We ran vdW-DF-C09 on cubic Rb2SeI6 (No. 225) and found that its incompressibility is 20 GPa.

We ran PBEsol on tetragonal MgHf3Pt2 (No. 123) and found that its incompressibility is 140 GPa.

We ran r2SCAN on rhombohedral Cs2Rb2HgSb2 (No. 166) (at the lattice parameters of Cs2K2HgSb2) and found that its incompressibility is 13 GPa.

We ran r2SCAN on monoclinic Ag2AuGa4 (No. 12) and found that its incompressibility is 69 GPa.

When Cs2SH2Br4 (I4/mmm) is calculated with PET-MAD-S 1.6 (machine-learned potential), the incompressibility is 9 GPa.

When monoclinic TaPt7 (No. 12) is calculated with SevenNet-l3i5 (machine-learned potential), the incompressibility is 246 GPa.

We ran MACE-MPA-0 (machine-learned potential) on orthorhombic Ru2Co3Rh (No. 25) and found that its incompressibility is 237 GPa.

We ran r2SCAN on rhombohedral Au2Pb5 (No. 166) and found that its incompressibility is 53 GPa.

We ran PBEsol on Ir7In (Fm-3m) and found that its incompressibility is 337 GPa.

When FeCu8 (I4/mmm) is calculated with EAM (force field), the incompressibility is 137 GPa.

We ran r2SCAN on monoclinic Eu2Pd2Ag (No. 15) and found that its incompressibility is 64 GPa.

We ran HSE06 on tetragonal CsCdCl2Br (No. 123) and found that its incompressibility is 31 GPa.

When Rh3Pt2Ni (P3m1) is calculated with SevenNet-l3i5 (machine-learned potential) (remark: not the ground state), the incompressibility is 242 GPa.

When SrBa2YTe4 (P2/m) (on the lattice of SrCa2YTe4) is calculated with PBEsol, the incompressibility is 73 GPa.

We ran PET-MAD-S 1.6 (machine-learned potential) on tetragonal MgLi2SiS4 (No. 121) and found that its incompressibility is 46 GPa.

We ran r2SCAN on α-Ta3Ge and found that its incompressibility is 211 GPa.

When ZrPdGa (P63/mmc) is calculated with PBEsol, the incompressibility is 146 GPa.

We ran PBEsol on RuBi2 (C2/m) and found that its incompressibility is 53 GPa.

When tetragonal Ti2Co2In (No. 127) is calculated with MACE-MPA-0 (machine-learned potential), the incompressibility is 129 GPa.

When monoclinic Pt2GaSi (No. 11) is calculated with MACE-MPA-0 (machine-learned potential), the incompressibility is 148 GPa.

When rhombohedral ordered Mg0.2Hg0.4Zn0.4Te (No. 160) (R3m ordering, 36% unlike pairs) is calculated with PET-OMat-S (machine-learned potential), the incompressibility is 36 GPa.

When trigonal Sn3SeTe2 (No. 164) is calculated with PBEsol, the incompressibility is 50 GPa.

When tetragonal PbGeTe6 (No. 123) is calculated with MACE-MPA-0 (machine-learned potential), the incompressibility is 41 GPa.

We ran PET-OMat-S (machine-learned potential) on Sr2CaCoS6 (P21/c) and found that its incompressibility is 52 GPa.